Calculated properties

Compound	Space group	Theory	Result	experimental value
tetragonal Ba2CaSbO5F	I4mm	HSE	theoretical smallest valence-to-conduction band separation at the same k-point 5.00 eV	-
monoclinic CaAlSiO4F	C2/c	HSE	theoretical smallest valence-to-conduction band separation at the same k-point 7.27 eV	-
triclinic AgVCl5	P-1	HSE	theoretical smallest valence-to-conduction band separation at the same k-point 2.03 eV; mass density 2.73 g/cm3; decomposition energy ΔE_d (compound minus competing phases) 42 meV/atom	-
zinc-blende ZnS	F-43m	HSEsol	theoretical smallest valence-to-conduction band separation at the same k-point 3.29 eV; mass density 4.19 g/cm3	band gap = 3.6 eV (sphalerite, at Γ), density = 4.09 g/cm³ (α, cubic, 293 K)